Simulation summary

[HSE12s] Al3 Hf1 Ni4 in R3̄m, Pb at the Al position (PbAl) (8-fold site), on 1 of 12 sublattice sites: density of states within about 0.4 eV of the Fermi level = 0.373 states/eV per atom
[r2SCAN+D3(BJ)] F6 K2 Na1 Sc1 in I4/m, (100) facet, film 11.9 angstroms in thickness: ionization potential = 7.14 eV
[DFT (PBEsol)] Al2 In1 Ir3 in P4/mmm, neutral antisite Ir on the Al sublattice (IrAl), periodic cell with 24 atoms: density of states within about 0.4 eV of the Fermi level = 0.380 states/eV per atom
[DFT (PBEsol)] C4 Ti7 V1 in R3m, neutral Ti-site vacancy (v_{Ti}) (site 1 of 3), periodic cell with 24 atoms: density of states within about 0.4 eV of the Fermi level = 0.668 states/eV per atom
[HSE06 hybrid DFT] Au1 Hf2 Pd2 in Cmcm, (001) facet, film 9.7 angstroms in thickness: density of states within about 0.2 eV of the Fermi level = 0.457 states/eV per atom
[DFT-LDA] Ag1 Al1 Se2 in R3̄m, (101̄0) facet, film 4.3 angstroms in thickness (remark: doubtful: it includes the strain energy of another functional's geometry): surface energy = 0.86 J/m²
[HSE06 hybrid DFT] Al2SiS in I-42d, (110) surface, 15.7 Å film: calculated band gap = 1.21 eV
[HSE06 hybrid DFT] Hf2 Ni2 Ti1 in Immm, (001) facet, film 4.2 angstroms in thickness: density of states within about 0.2 eV of the Fermi level = 0.750 states/eV per atom
[DFT (PBEsol)] Al3 Co2 Ru1 in P4/mmm, (110) facet, film 8.2 angstroms in thickness: surface energy = 2.47 J/m²
[HSE06+D3(BJ)] Al1 At1 Se1 in C2/m, Sb at the Se position (SbSe), on 1 of 12 sublattice sites: calculated widest gap near the Fermi level = 1.893 eV, calculated gap between filled and empty levels = 0.000 eV
[r2SCAN meta-GGA] Ga1 Pt2 Sn2 Y2 in P1: density = 9.803 g/cm³, mean distance to the nearest neighbour = 2.753 Å, mean distance from Ga to its 6 nearest neighbours = 2.786 Å, mean distance from Sn to its 6 nearest neighbours = 2.869 Å
[DFT-LDA] anti-CdI2-type Ti₂O, Bi at the Ti position (BiTi), on 1 of 18 sublattice sites: density of states within about 0.4 eV of the Fermi level = 0.534 states/eV per atom
[MACE-MPA-0 (machine-learned potential)] C7 Hf6 Nb1 in R3̄m, neutral N interstitial defect (Nᵢ), vs. pure elements, 42 atoms/cell (remark: doubtful): defect formation energy = 2.12 eV
[HSE06 hybrid DFT] Ca1 Ge1 Zn1 in P6̄2m, (101̄0) facet, film 17.9 angstroms in thickness: density of states within about 0.2 eV of the Fermi level = 0.133 states/eV per atom
[vdW-DF-cx] Sc6Sb2P in P-62m: bulk modulus = 87 GPa
[N12] Cu2 In1 Si1 in P2₁/m, (100) facet, film 7.9 angstroms in thickness: calculated band gap = 0.00 eV
[DFT-LDA] C1 Zr2 in R3̄m, (101̄1) facet, film 11.3 angstroms in thickness: density of states within about 0.2 eV of the Fermi level = 0.699 states/eV per atom
[r2SCAN meta-GGA] Al3 N7 Sc4 in Cm, neutral Sc-site vacancy (VSc) (site 2 of 4), periodic cell with 42 atoms: mean outward shift of the defect site's first shell of neighbours = 0.069 Å, largest shift of a host atom = 0.147 Å
[r2SCAN meta-GGA] Cl6 Ir1 Mg1 Rb1 in P312, (112̄0) facet, film 6.3 angstroms in thickness: calculated band gap = 1.17 eV
[r2SCAN+D3(BJ)] Al2 Br3 P3 Si2 in P31m, two-dimensional crystal, 1-layer (remark: doubtful): electron affinity = 3.50 eV
[mBEEF] Al1 Ca1 Ge1 Pt2 in P4/nmm: density of states within about 0.4 eV of the Fermi level = 0.516 states/eV per atom
[MS1] CaLa2ThN4 in I4/mmm, Lu substituting for Th, 1 in 4 (remark: doubtful: it includes the strain energy of another functional's geometry): substitution energy = 1.39 eV
[SCAN+rVV10] Hf3 Ir1 Mn2 in P4/mmm, Mo at the Hf position (MoHf) (next to 6 Hf and 8 Mn), doped with 16.7% molybdenum: density of states within about 0.4 eV of the Fermi level = 0.336 states/eV per atom, net spin moment of the cell = 0.000 μB, largest spin moment on one atom = 0.000 μB
[TASK] As4 Be1 Ge1 Si1 Zn1 in C2: calculated band gap = 1.33 eV
[AM05] TiHf2NbO8 in Cmmm, neutral O vacancy (next to 2 Hf and 1 Nb), 24-atom cell, from the pure elements (remark: doubtful: it includes the strain energy of another functional's geometry): defect formation energy = 6.55 eV
[N12] O4 Sr2 Ta1 in I4/mmm, neutral O-site vacancy (VO) (next to 2 Ta), periodic cell with 35 atoms: density of states within about 0.4 eV of the Fermi level = 0.270 states/eV per atom
[DD-r2SCANH] Co1 Cu1 S4 Sn1 in Imma: calculated widest gap near the Fermi level = 1.118 eV, calculated gap between filled and empty levels = 1.118 eV
[DFT-LDA] Al4 Cu1 Rh3 in Pmmm, neutral antisite Rh on the Al sublattice (RhAl) (next to 8 Rh), periodic cell with 32 atoms: density of states within about 0.4 eV of the Fermi level = 0.456 states/eV per atom
[r2SCAN meta-GGA] Co2Pd in P-62m, (10-10) surface, 3.9 Å film: net moment = 1.51 μB per atom
[DFT (PBEsol)] Ca1 Ga1 Si1 Zn2 in I4̄m2, Pb at the Ga position (PbGa), on 1 of 5 sublattice sites (remark: doubtful): substitution energy = 1.07 eV
[DFT (PBEsol)] Al5 Ga2 In1 N8 in Pmm2, neutral Al-site vacancy (VAl) (site 3 of 4), periodic cell with 32 atoms (remark: doubtful): net spin moment of the cell = 0.177 μB, largest spin moment on one atom = 0.022 μB
[DFT (PBEsol)] Cu2 Ir1 Mg1 in P4/mmm, neutral O interstitial defect (Oᵢ), periodic cell with 32 atoms: density of states within about 0.4 eV of the Fermi level = 0.470 states/eV per atom